First-principles data

cluster of 4 Bi atoms on Mo(110), most stable cluster geometry obtained, surface reaction not included by r2SCAN+rVV10 (remark: this method missed its lab check; a much lower form may have been missed) => binding energy per atom against isolated adatoms (positive if bound) -0.14 eV, energy to detach one atom as an isolated adatom -0.19 eV, binding energy per atom against free atoms (positive if bound) 4.26 eV, energy to split into adsorbed clusters of 2 and 2 atoms -0.27 eV
β-Si3N4(0001) (6.0 NH2/nm², 6.0 NH/nm²), Si atom (in ClHSi; bonded to H and Cl, and to N of the surface) of the adsorbed product of the step N-SiH2Cl* + H → N-SiHCl* + H2 (earlier: SiH2Cl2 binds at N-H and loses Cl as HCl), at a coverage of 0.67/nm² by PBEsol ΔSCF on r2SCAN+rVV10 geometries (remark: not checked against measurements; the product may have lower forms; less sure, as electrons probably drifted into a level that the hole pulls down) => core-level Si 2p3/2 binding-energy shift (relative to Si bonded to 2 H and 2 Cl in gaseous SiH2Cl2) -3.37 eV
lone Mn atom on a substrate-free pristine 1T-PtSe2 single layer by HSE06+rVV10 on r2SCAN+rVV10 geometries (remark: the same calculation in r2SCAN+rVV10 missed its lab check; may not be converged) => binding energy (at its deepest site, against the free atom, positive if bound) 2.08 eV, energy relative to the free atom (at the transition state for passing through) -0.31 eV
hcp Ru Σ7 (21-30)[0001] symmetrical tilt grain boundary with B impurity, solute concentration at the boundary of 1 atom/0.61 nm² by r2SCAN (remark: not checked against measurements; the host has moments that may be an artifact) => free-surface segregation energy from an interstitial site in bulk Ru (negative if bound) (solute at its most stable site on either fracture surface) -1.82 eV
a free-standing (100) film of 3 cation layers cut from antipolar orthorhombic (Pbca) HfO2, indexed on a 10.0 × 5.2 × 5.0 Å cell, bare by one-shot HSE06 on r2SCAN+rVV10 orbitals and geometries (remark: not checked against measurements) => energy of the crystal that it was cut from relative to the bulk monoclinic (P21/c) phase 56.9 meV per cation
amorphous In-Zn mixed oxide with a molar In-to-Zn ratio of 1:1, O atom (bonded to 3 In; to 3 In and 1 Zn without the defect; 2.42 Å from the defect) at interstitial H (charge +1; as a hydroxyl; nearest metals In at 2.5 Å, In at 2.6 Å, In at 2.9 Å, In at 3.2 Å and Zn at 3.2 Å) by r2SCAN (remark: such values missed their lab check; a learned potential made the glass; includes a lasting rearrangement of the glass) => quadrupole coupling C_Q of ¹⁷O 4.48 MHz, field-gradient asymmetry η 0.18
Ir(111): cyclo[C(CH3)CH2CH2CH2CH2]* → cyclo[C(CH3)CH2CH2CH2CH]* + H* by rev-vdW-DF2 => C-H distance in the transition state (breaking bond) 1.42 Å, magnitude of the transition state's imaginary frequency (rigid slab) 578 cm-1, net Bader charge on the adsorbate in the transition state 0.05 e, zero-point correction to the forward barrier -0.08 eV
amorphous InGaZnO4 (cooled at 270 K/ps), O atom (neighbours Ga at 1.86 Å (which has 4 O), In at 2.13 Å (4 O), In at 2.14 Å (5 O); 2.62 Å from the defect) at an O vacancy (charge +1; the missing O was bonded to 2 In, 1 Ga and 1 Zn; nearest metals Ga at 1.9 Å, Zn at 2.0 Å, In at 2.2 Å, In at 2.3 Å and In at 3.7 Å) by r2SCAN (remark: not checked against measurements; a learned potential made the glass; it may ionize in a larger cell; this form is never the stable one in HSE06) => isotropic ¹⁷O hyperfine coupling -125 MHz, principal ¹⁷O hyperfine value (smallest in size) -119 MHz, principal ¹⁷O hyperfine value (middle in size) -121 MHz, principal ¹⁷O hyperfine value (largest in size) -135 MHz
reaction of HF with Si(OSiH3)(OH)2–OSiH3 (model compound for SiO2) that cleaves the Si–O linkage in aqueous solution, 1 further explicit water, etchant at 1 mol/L, associative path by LC-ωPBE-D3(BJ)/SMD//B3LYP-D4 (remark: this method missed its lab check) => Gibbs energy barrier at 25 °C (largest rise from the reactants or any minimum reached first) 83.8 kJ/mol, log10 of the Eyring rate per bond in s⁻¹ (25 °C, 1 mol/L of etchant) -1.9
amorphous In-Ga-Zn oxide (In:Ga:Zn = 1:3:6), Zn atom (bonded to 3 O; to 5 O without the defect; 2.23 Å from the defect) at an O vacancy (charge +2; the missing O was bonded to 1 Ga and 3 Zn; nearest metals Zn at 2.2 Å, Ga at 2.5 Å, Zn at 2.6 Å, Zn at 2.7 Å and Zn at 3.4 Å) by r2SCAN (remark: not checked against measurements; a learned potential made the glass; without the cell's charged background, about 0.2 eV higher per unit of positive charge; with the core hole its sign may differ) => initial-state Zn 1s binding-energy shift (relative to its element's mean in the defect-free film) 1.20 eV, initial-state Zn 1s binding-energy shift (relative to the same atom without the defect) 0.81 eV
amorphous SiO2 surface with an OH density of 4.1 nm⁻², reaction O-H* + Ru(acac)2(CO)2 → O-Ru(acac)(CO)2* + Hacac (Ru(acac)2(CO)2 = bis(acetylacetonato)dicarbonylruthenium) at a full inhibitor layer of (dimethylamino)trimethylsilane (bound by SiMe3(NMe2) + H* → SiC3H9* + C2H7N; 2.8 per nm²), slab cell with a surface area of 1.45 nm² by ωB97M-V//r2SCAN+rVV10 (remark: not checked against measurements; from a constrained structure, not a true saddle; one patch of a glass that a learned potential made; the slab has a lower form) => transition-state energy (relative to the separated reactants) 2.79 eV, activation barrier (from the adsorbed state) 3.73 eV, shift of the transition-state energy by the inhibitor (inhibited less uninhibited surface, each at its best site) 3.02 eV
gas-phase dissociation TeCl(NMe2) → TeCl + NMe2 by B2GP-PLYP-D3(BJ)//ωB97X-D3(BJ) (remark: not checked against measurements) => bond dissociation energy at 0 K 2.01 eV
cubic Cu (copper) (space group #225), vacancy-mediated W diffusion, occupying the Cu lattice site, associated with a missing Cu atom by RPBE on r2SCAN geometries (remark: the same calculation in r2SCAN missed its lab check on differences between solutes) => activation energy of diffusion with equilibrium vacancies 2.05 eV, activation energy of diffusion at a fixed vacancy concentration 1.09 eV
B-Ta2O5 (space group C2/c), Zn on Ta's site by r2SCAN with HSE06 band edges (remark: the host's gap is unsure; the carriers probably lie mostly on the host's atoms) => transition level above valence band (+2/+1) 1.45 eV, transition level below conduction band (+2/+1) 3.29 eV, transition level above valence band (+1/-3) 1.46 eV, transition level below conduction band (+1/-3) 3.28 eV
gaseous RhCl2(OH)⁻, doublet, anion of: dichloro(hydroxo)rhodium by B2GP-PLYP-D3(BJ)//ωB97X-D3(BJ) => electronic energy of the quartet relative to the doublet 0.35 eV
yttrium-doped Al0.75Sc0.25N, hexagonal BN-like polymorph with planarity enforced, 16.7% cation-site doping, lattice-matched in plane to wurtzite (0001), biaxially strained by -1%, one SQS supercell (Al28Sc12Y8N48) by LDA (remark: not checked against measurements) => energy relative to the wurtzite film 241.7 meV per formula unit
H2 adsorbed at the bare (111) facet of Cu2O, molecularly adsorbed at 0.81 per nm² by RPBE-D3//r2SCAN+rVV10 (remark: distant slab atoms move, so it may depend on the cell's size; the surface is metastable, as it has a lower form) => adsorption energy (negative if bound) -0.30 eV
silicon (100)-(2×1) surface with one OH group and one hydrogen atom per dimer and the groups lined up on one side of the row, band of the symmetric C-H stretch of CH3 bonded to Si (3 modes per cell) at the reacting site after the step O-H* + SiMe3(NMe2) → O-SiMe3* + HNMe2, A_cell = 1.2 nm² by rev-vdW-DF2 (remark: the product may have lower forms) => harmonic wavenumber (intensity-weighted mean) 2929 cm-1
HfO2/SiO2/Si(001), Si atom (bonded to 2 O at 1.63 to 1.64 Å and 2 Si at 2.32 to 2.37 Å; 4.1 Å from the defect's centre; 0.6 Å into the Si from the Si/SiO2 interface at the channel's upper face) at interstitial H (charge -1; 2.2 Å into the amorphous SiO2 from the Si/SiO2 interface at the channel's upper face) in a stack by HSE06 ΔSCF (remark: atoms' shifts narrowly missed their lab check; one small model of the interface; includes a wider rearrangement of the stack; the frozen core made Si's shifts 12% too large in test molecules) => core-level Si 2p binding-energy shift (relative to the mean line inside the Si without the defect) 1.67 eV
gas-phase protolysis Ir(acac)(cod) + N2H4 → Ir(NH2NH)(cod) + Hacac, Hacac: acetylacetone (enol), acac: acetylacetonate, cod: 1,5-cyclooctadiene by ωB97M-V//ωB97X-D3(BJ) (remark: this method missed its lab check on activation energies; the saddle lies below the separated products) => activation enthalpy at 298 K (from separated reactants, singlet path) 77.1 kJ/mol
breaking of the Si–O linkage by the HF2⁻ ion in water for phosphosilicate glass modeled as the SiF3-OPO(OH)2 cluster, with 3 extra explicit water molecules and 1 M etchant, via an associative route by LC-ωPBE-D3(BJ)/SMD//B3LYP-D4 (remark: this method missed its lab check) => Gibbs energy of the third intermediate relative to the separated reactants (adduct, 25 °C) -81.8 kJ/mol, Gibbs energy of the fourth transition state relative to the separated reactants (Si-O breaks and H transfer, 25 °C) -49.5 kJ/mol, Gibbs energy of the fourth intermediate relative to the separated reactants (adduct, 25 °C) -73.0 kJ/mol, Gibbs energy of the fifth transition state relative to the separated reactants (Si-F forms and H transfer, 25 °C) -45.9 kJ/mol, Gibbs energy of the fifth intermediate relative to the separated reactants (adduct, 25 °C) -99.5 kJ/mol, Gibbs energy of the sixth transition state relative to the separated reactants (Si-O breaks, 25 °C) -70.0 kJ/mol
surface reaction Ti(NH2)I3* + H* ⟶ Ti(NH2)I2* + HI* on the N/Ti-terminated TiN(100) slab by harmonic transition-state theory on RPBE//rev-vdW-DF2 (remark: only an estimate, as no saddle converged) => log10 of the forward rate constant in s⁻¹ (200 °C, per site at unit coverages) -5.5, log10 of the forward rate constant in s⁻¹ (300 °C, per site at unit coverages) -2.2, log10 of the forward rate constant in s⁻¹ (400 °C, per site at unit coverages) 0.1, log10 of the backward rate constant in s⁻¹ (300 °C, per site at unit coverages) 11.0
tetragonal (P42/nmc) ZrO2 with Mn on 6.25% of the cation sites and compensating vacancies on 3.12% of the O sites, stress-free, one quasi-random Zr30Mn2O62 cell by LDA (remark: the same calculation in r2SCAN+rVV10 missed its lab check) => mean static permittivity (at fixed strain) 37.3, lowest principal static permittivity (at fixed strain) 22.2, middle principal static permittivity (at fixed strain) 42.6, highest principal static permittivity (at fixed strain) 47.1
amorphous Al2O3 surface of 7.2 OH/nm² carrying the O-MoOCl3* product of the MoOCl4 step O-H* + MoOCl4 → O-MoOCl3* + HCl, reaction MoOCl3* + H2 → MoHCl3(OH)*, slab cell with a surface area of 1.11 nm² by r2SCAN+rVV10 (remark: one patch of a glass that a learned potential made; the slab has a lower form) => Bader charge of the reacting Mo atom at the transition state 2.48 e, Bader charge of the reacting O atom at the transition state -0.86 e